Simulation summary

Ir2GeSi in P2_1, -1.5% (001) biaxial strain / PBE (remark: doubtful) / average DOS within approximately ±0.2 eV of the Fermi level 0.117 states/eV per atom
LiTiTe2 in P-3m1 / PBEsol / average DOS within approximately ±0.2 eV of the Fermi level 0.602 states/eV per atom / Fermi-surface average of vF 3.186 10⁵ m/s / spin polarization P close to the Fermi level 12.68 % / maximum site-projected spin moment 0.284 Bohr magnetons / in-plane Drude plasma frequency 3.404 eV / orientation-averaged ρλ product 19.86 10⁻¹⁶ Ω m²
ScPt3 in Pm-3m, with the lattice vectors of YPt3 / PW91 / average DOS within approximately ±0.2 eV of the Fermi level 0.747 states/eV per atom / Fermi-surface average of vF 3.657 10⁵ m/s
HfTiN2 in P4/mmm, +2% (001) biaxial strain / PBEsol / average DOS within approximately ±0.2 eV of the Fermi level 0.413 states/eV per atom / Fermi-surface average of vF 7.328 10⁵ m/s / mean in-plane stress σ∥ (positive = tensile) 11.82 GPa
CaPd2Ge2 in I4/mmm / PBEsol / average DOS within approximately ±0.2 eV of the Fermi level 0.522 states/eV per atom
La2RuAlO6 in C2/m / r2SCAN / average DOS within approximately ±0.2 eV of the Fermi level 0.181 states/eV per atom / spin polarization P close to the Fermi level -99.41 % / maximum site-projected spin moment 0.803 Bohr magnetons
Ti in Im-3m / LDA / average DOS within approximately ±0.2 eV of the Fermi level 2.302 states/eV per atom / Fermi-surface average of vF 2.982 10⁵ m/s
Pd2Ni2GeSi3 in Pm, +0.75% (010) biaxial strain / PBEsol / average DOS within approximately ±0.2 eV of the Fermi level 0.268 states/eV per atom / E_strained − E_unstrained 0.878 meV per atom / mean in-plane stress σ∥ (positive = tensile) 1.024 GPa